CaZnWO5 (C2/c, #15)
functional: DFT-r2SCAN
volume: 15.8 A^3/atom

Y6RuO12 (R-3, #148)
functional: DFT-r2SCAN
volume: 13.4 A^3/atom

Ir6In2PbB3 (P-62m)
functional: DFT-r2SCAN
volume: 15.3 A^3/atom

ScHfW3C5 (P3m1, #156)
functional: DFT-r2SCAN
volume: 11.0 A^3/atom

BaTb2O4 (Cmcm, #63)
functional: DFT-r2SCAN
volume: 16.0 A^3/atom

Ti2BC (P21/m, #11)
functional: DFT-r2SCAN
volume: 10.7 A^3/atom

AgAu2TaTe4 (P4/n, #85)
functional: r²SCAN+rVV10
volume: 37.9 A^3/atom

CoTe3 (P-31m)
functional: r²SCAN+rVV10
volume: 25.0 A^3/atom